With TASK, we obtain for interstitial H near the interface of SiO2 on relaxed Si0.25Ge0.75(001) (8.7 Å into the Si0.25Ge0.75 from interface 1, bonded to 1 Ge + 1 Si at charge +1, bonded to 1 Si at charge -1) (remark: one site in one model; a metastable level in HSE06; its depth differs with its charge; the same calculation in HSE06 missed its lab check) a (+1/0) charge transition level above the VBM of Si0.25Ge0.75 of 0.47 eV and a (0/-1) charge transition level above the VBM of Si0.25Ge0.75 of 0.20 eV.